amorphous Si3N4 with surface densities of 4.3 NH2 and 4.3 NH per nm², reaction N-H* + MoCl5 → N-MoCl4* + HCl at a full inhibitor layer of butylamine (bound by BuNH2 → C4H11N*; 1.7 per nm²), less one molecule per cell,, 1.16 nm² periodic slab, gas held at 10 Pa | transition-state theory on r2SCAN+rVV10 (remark: not checked against measurements; its edge-sharing tetrahedra may be unusually reactive; one patch of a glass that a learned potential made; the separated products may be too high; the slab has a lower form; with estimated vibrations) | Arrhenius activation energy of desorption of the gaseous product (400 °C) 0.84 eV | log10 of the prefactor of desorption of the gaseous product in s⁻¹ (400 °C) 16.0 | log10 of the rate constant of desorption of the gaseous product in s⁻¹ (400 °C) 9.7
amorphous SiO2 with 4.1 OH per nm², carrying the product of O-H* + Ru(dmpd)2 → O-Ru(dmpd)* + Hdmpd, reaction Ru(dmpd)* + H2 → RuH* + Hdmpd, 1.45 nm² periodic slab, gas held at 10 Pa | transition-state theory on HSE06-D3(BJ)//r2SCAN+rVV10 (remark: not checked against measurements; one patch of a glass that a learned potential made; the precursor's own reaction is doubtful; the slab has a lower form) | Arrhenius activation energy of desorption of the gaseous product (250 °C) 2.52 eV | log10 of the rate constant of desorption of the gaseous product in s⁻¹ (250 °C) -3.6
OH-terminated amorphous Al2O3 (7.2 OH nm⁻²), reaction Mo(cht)(CO)3 → Mo(cht)(CO)2* + CO (Mo(cht)(CO)3 = tricarbonyl(cycloheptatriene)molybdenum) at a full inhibitor layer of (dimethylamino)trimethylsilane (bound by SiMe3(NMe2) + H* → SiC3H9* + C2H7N; 2.7 per nm²), less one molecule per cell,, 1.11 nm² periodic slab, gas held at 10 Pa | transition-state theory on ωB97M-V//r2SCAN+rVV10 (remark: not checked against measurements; one patch of a glass that a learned potential made; the slab has a lower form; with estimated vibrations) | Arrhenius activation energy of desorption of the gaseous product (250 °C) 0.23 eV | log10 of the rate constant of desorption of the gaseous product in s⁻¹ (250 °C) 12.1
OH-terminated amorphous Ta2O5 (4.7 OH nm⁻²), reaction [C2H3O2]H* + Hf(NMe2)4 → [C2H3O2]Hf(NMe2)3* + HNMe2 (Hf(NMe2)4 = tetrakis(dimethylamido)hafnium) at a full inhibitor layer of acetic acid (bound by AcOH + OH* → C2H3O2* + H2O; 3.9 per nm²), 1.27 nm² periodic slab, gas held at 10 Pa | transition-state theory on r2SCAN+rVV10 (remark: not checked against measurements; an upper limit; one patch of a glass that a learned potential made; the slab has a lower form; with estimated vibrations) | Arrhenius activation energy of desorption of the gaseous product (250 °C) 0.56 eV | log10 of the prefactor of desorption of the gaseous product in s⁻¹ (250 °C) 18.3 | log10 of the rate constant of desorption of the gaseous product in s⁻¹ (250 °C) 12.8 | log10 of the reaction probability per collision (250 °C) 0.0